Simulation summary

compound, system, functional, remark, result
parallel-stacked bilayer BN (Ab Bc registry), "vertical pressure P_z = 8 GPa, site labels in bottom-up order, uppercase anions", optB86b-vdW, not checked against measurements, absolute VBM position (referenced to the vacuum above) -5.755 eV; E_CBM − E_vac (top side) -1.449 eV
Ta solute at the (202̄1)[12̄10] symmetrical tilt grain boundary in hcp Ru, one impurity atom per 0.72 nm², PBEsol, the same calculation in r2SCAN missed its lab check, segregation energy at the preferred site with respect to the substitutional position in bulk Ru (negative = exothermic) -0.57 eV